First-principles data

- bare Mo(110), reaction ZnEt2 → C4H9Zn* + H* (by C-H scission; ZnEt2 = diethylzinc), 1.12 nm² cell: r²SCAN+rVV10 d_TS(C–H) of the bond cleaved in the reaction 1.66 Å, lower bound on the imaginary frequency of the transition state 782 cm-1, ZPE correction to the transition-state energy, relative to the separated reactants -0.19 eV
- bare Ru(0001), reaction Hf(NEtMe)4 → C12H31HfN4* + H* (by C-H scission; Hf(NEtMe)4 = tetrakis(ethylmethylamido)hafnium), 1.01 nm² cell: r²SCAN+rVV10 (remark: crowded by its periodic images) d_TS(C–H) of the bond cleaved in the reaction 1.52 Å, lower bound on the imaginary frequency of the transition state 944 cm-1, ZPE correction to the transition-state energy, relative to the separated reactants -0.16 eV
- bare W(110), reaction Ru(PhEt)(Et-chd) → C16H21Ru* + H* (by C-H scission; Ru(PhEt)(Et-chd) = (1-ethyl-1,4-cyclohexadiene)(ethylbenzene)ruthenium), 1.13 nm² cell: r²SCAN+rVV10 (remark: crowded by its periodic images) d_TS(C–H) of the bond cleaved in the reaction 1.52 Å, lower bound on the imaginary frequency of the transition state 1079 cm-1, ZPE correction to the transition-state energy, relative to the separated reactants -0.34 eV
- bare TiN(100) surface, reaction IMe → C5H7N2* + H* (by C-H scission, on the surface's metal atoms; IMe = 1,3-dimethylimidazol-2-ylidene), A = 1.16 nm² per cell: r²SCAN+rVV10 d_TS(C–H) of the bond cleaved in the reaction 1.63 Å, lower bound on the imaginary frequency of the transition state 1018 cm-1, ZPE correction to the transition-state energy, relative to the separated reactants -0.14 eV
- 4H-SiC(0001) covered with H, reaction CH3(g) + H* → CH4(g) (abstraction by a radical) at a surface Si atom, A = 0.98 nm² per surface cell: r²SCAN+rVV10 TS distance between the C and H atoms that become bonded 1.66 Å, TS bond length of the Si–H bond that is cleaved 1.60 Å, lower bound on the imaginary frequency of the transition state 648 cm-1
- pristine Pt(111), reaction aniline → C6H6N* + H* (by C-H scission), A = 1.07 nm² per cell: r²SCAN+rVV10 (remark: its electronic state is in doubt) d_TS(C–H) of the bond cleaved in the reaction 1.71 Å, lower bound on the imaginary frequency of the transition state 820 cm-1
- bare Cu(111), reaction CHO2* → H* + CO2 at a full inhibitor layer of HCOOH (bound by HCOOH → CHO2* + ½ H2; 6.7 per nm²), 1.48 nm² cell: r²SCAN+rVV10 (remark: other bonds change too) d_TS(C–H) of the bond cleaved in the reaction 1.53 Å, shorter of the two scissile oxygen–copper bond distances at the transition state 2.09 Å, longer of the two scissile O–Cu bond lengths in the TS geometry 3.63 Å, lower bound on the imaginary frequency of the transition state 638 cm-1, E_a(with ZPE) − E_a(without ZPE) -0.18 eV
- otherwise clean (110)-oriented In0.5Ga0.5P surface, reaction CH3* + H* → CH4(g) (recombinative desorption) at two bonded surface atoms (Ga-CH3 and P-H), A = 1.36 nm² per surface cell: r²SCAN+rVV10 (remark: one random arrangement of the alloy) TS distance between the C and H atoms that become bonded 1.58 Å, TS bond length of the Ga–C bond that is cleaved 2.13 Å, TS bond length of the P–H bond that is cleaved 1.70 Å, lower bound on the imaginary frequency of the transition state 1128 cm-1